| Formula | Space group | Theory | Convex hull distance ΔE_hull [meV per atom] | Cohesion energy [eV/atom] | Mass density [g/cm^3] | Formation energy with SOC [eV/atom] |
|---|---|---|---|---|---|---|
| monoclinic Li4MgPoO6 | C2 | r2SCAN | 0.0 | 4.17 | 5.08 | -1.845 |